{"compound": "amorphous phase of In-Ga-Zn-O with 1:2:1 cation stoichiometry", "system": "Zn atom (neighbours O at 1.94, 1.96, 1.97 and 2.31 Å; H at 1.69 Å; nearest metal Zn at 3.10 Å; 1.69 Å from the defect) at interstitial H (charge 0; as H on metal; nearest metals Zn at 1.7 Å, Zn at 2.6 Å, Ga at 2.9 Å, Ga at 3.2 Å and Zn at 3.3 Å)", "method": "r2SCAN", "remark": "a learned potential made the glass; the structure isn't a minimum in HSE06; this form is never the stable one in HSE06", "integrated s spin density within the atom's PAW sphere [electrons]": -0.002, "p spin population ρp inside the atom's PAW sphere [electrons]": 0.024, "nd↑ − nd↓ in the atom's PAW sphere [electrons]": 0.068}
{"compound": "amorphous In-Ga-Zn oxide (In:Ga:Zn = 1:3:2)", "system": "O atom (neighbours Ga at 1.84 Å (which has 4 O), Ga at 1.88 Å (4 O), Zn at 1.96 Å (5 O); H at 2.25 Å; 2.25 Å from the defect) at interstitial H (charge 0; as H on metal; nearest metals Zn at 1.6 Å, In at 2.2 Å, Ga at 2.5 Å, Ga at 3.1 Å and Ga at 3.2 Å)", "method": "r2SCAN", "remark": "a learned potential made the glass; the structure isn't a minimum in HSE06; this form is never the stable one in HSE06", "integrated s spin density within the atom's PAW sphere [electrons]": 0.002, "p spin population ρp inside the atom's PAW sphere [electrons]": 0.108}
{"compound": "amorphous indium-zinc oxide (1:1 In:Zn)", "system": "O atom (neighbours Zn at 2.03 Å (which has 4 O), In at 2.09 Å (5 O), In at 2.23 Å (6 O); 2.93 Å from the defect) at an O vacancy (charge +1; the missing O was bonded to 3 In; nearest metals In at 1.9 Å, In at 2.1 Å, In at 2.7 Å, Zn at 3.0 Å and Zn at 3.3 Å)", "method": "r2SCAN", "remark": "a learned potential made the glass; this form is never the stable one in HSE06", "integrated s spin density within the atom's PAW sphere [electrons]": 0.004, "p spin population ρp inside the atom's PAW sphere [electrons]": 0.069}
{"compound": "amorphous InGaZnO4 quenched at 3 K/ps", "system": "O atom (neighbours Zn at 2.05 Å (which has 4 O), In at 2.13 Å (5 O), In at 2.18 Å (5 O), In at 2.27 Å (4 O); 2.99 Å from the defect) at an O vacancy (charge +1; the missing O was bonded to 3 In; nearest metals In at 2.1 Å, In at 2.2 Å, In at 2.3 Å, Zn at 2.9 Å and Ga at 3.4 Å)", "method": "HSE06 on r²SCAN geometries", "remark": "a learned potential made the glass; this form is never the stable one in HSE06", "integrated s spin density within the atom's PAW sphere [electrons]": 0.015, "p spin population ρp inside the atom's PAW sphere [electrons]": 0.065}
{"compound": "amorphous indium-gallium oxide (1:1 In:Ga)", "system": "O atom (neighbours In at 2.14 Å (which has 6 O), In at 2.16 Å (4 O), In at 2.21 Å (5 O); 2.85 Å from the defect) at an O vacancy (charge +1; the missing O was bonded to 2 In and 1 Ga; nearest metals In at 2.1 Å, In at 2.3 Å, Ga at 3.3 Å, In at 3.4 Å and In at 3.6 Å)", "method": "r2SCAN", "remark": "a learned potential made the glass; it may ionize in a larger cell; this form is never the stable one in HSE06", "integrated s spin density within the atom's PAW sphere [electrons]": 0.007, "p spin population ρp inside the atom's PAW sphere [electrons]": 0.048}
{"compound": "amorphous gallium-zinc oxide (1:1 Ga:Zn)", "system": "O atom (neighbours Ga at 1.87 Å (which has 4 O), Ga at 1.96 Å (3 O), Zn at 2.05 Å (4 O), Zn at 2.08 Å (4 O); 2.88 Å from the defect) at an O vacancy (charge +1; the missing O was bonded to 1 Ga and 2 Zn; nearest metals Ga at 1.7 Å, Zn at 2.0 Å, Zn at 2.1 Å, Zn at 2.9 Å and Zn at 3.8 Å)", "method": "r2SCAN", "remark": "a learned potential made the glass; this form is never the stable one in HSE06", "integrated s spin density within the atom's PAW sphere [electrons]": 0.004, "p spin population ρp inside the atom's PAW sphere [electrons]": 0.039}
{"compound": "amorphous gallium-zinc oxide (1:5 Ga:Zn)", "system": "Zn atom (neighbours O at 1.94, 1.95, 1.98 and 1.99 Å; nearest metal Ga at 3.03 Å; 4.55 Å from the defect) at an O vacancy (charge +1; the missing O was bonded to 1 Ga and 2 Zn; nearest metals Ga at 1.8 Å, Zn at 2.0 Å, Zn at 2.7 Å, Zn at 2.8 Å and Zn at 2.8 Å)", "method": "r2SCAN", "remark": "a learned potential made the glass; this form is never the stable one in HSE06", "integrated s spin density within the atom's PAW sphere [electrons]": 0.002, "p spin population ρp inside the atom's PAW sphere [electrons]": 0.002, "nd↑ − nd↓ in the atom's PAW sphere [electrons]": 0.002}
{"compound": "amorphous gallium-zinc oxide (5:1 Ga:Zn)", "system": "Ga atom (neighbours O at 1.90, 1.95, 1.96, 2.00, 2.02 and 2.05 Å; nearest metal Ga at 2.78 Å; 4.7 Å from the defect) at an O vacancy holding one H (charge 0; as H on metal; the missing O was bonded to 3 Ga; nearest metals Ga at 1.6 Å, Ga at 1.8 Å, Ga at 2.3 Å, Ga at 3.4 Å and Ga at 3.5 Å)", "method": "r2SCAN", "remark": "a learned potential made the glass; this form is never the stable one in HSE06", "integrated s spin density within the atom's PAW sphere [electrons]": 0.004, "p spin population ρp inside the atom's PAW sphere [electrons]": 0.003, "nd↑ − nd↓ in the atom's PAW sphere [electrons]": 0.001}